Calculated properties

CsGaBr4 [Pnma] / hybrid DFT (HSE06) / calculated E_g 4.74 eV
Ta5As4 [I4/m] / DFT (r2SCAN) / main component V_zz of the EFG tensor at As 6.98 ×10²¹ V/m² / As-site field-gradient asymmetry parameter 0.80 / magnitude of the As quadrupole coupling constant 52.5 MHz / highest-frequency As NQR line 28.9 MHz
La8SiP3Cl4 [R-3m] / r2SCAN+rVV10 / calculated E_g 0.00 eV
Ti6Fe5Zn [Immm] / DFT (r2SCAN) / number of 3d electrons per titanium atom in filled states 3.0 / barycentre of the filled part of the Ti 3d band referenced to the Fermi energy -1.88 eV / number of 3d electrons per iron atom in filled states 6.9 / barycentre of the filled part of the Fe 3d band referenced to the Fermi energy -1.96 eV / number of 3d electrons per zinc atom in filled states 9.9 / barycentre of the filled part of the Zn 3d band referenced to the Fermi energy -7.41 eV
Zr4AuAlN2 [P-6m2] / DFT (r2SCAN) / elastic constant C11 274 GPa / elastic constant C12 95.2 GPa / elastic constant C13 104 GPa / elastic constant C33 286 GPa / elastic constant C44 79.2 GPa
KFe4(PO4)3 [P21/c] / hybrid DFT (HSE06) / calculated E_g (direct) 3.56 eV
ScMgRu [Cmcm] / DFT (r2SCAN) / interband part of Im ε(ω) at a photon energy of 3 eV 15 / interband part of Im ε(ω) at a photon energy of 5 eV 8.4
Ba2Au7Zn [P-4m2] / DFT (r2SCAN) / ⟨ε_2^inter⟩ (800–2500 nm) 26
Fr2VSe2S [C2/m] / r2SCAN+rVV10 / ΔE_hull 8 meV atom⁻¹ / density 5.14 g/cc / DFT+SOC formation energy -1.302 eV atom⁻¹
Mg2Ni3Si Laves phase / DFT (r2SCAN) / CIELAB lightness L* 80 / CIELAB a* 3 / CIE b* 6 / C*_ab 7
TiFe4Al8 [I4/mmm] / DFT (r2SCAN) / ⟨ε_2^inter⟩ (800–2500 nm) 36
ZrPd6Te [P4/mmm] / DFT (r2SCAN) / ρ × λ (worst axis) 20.0 ×10⁻¹⁶ Ω m²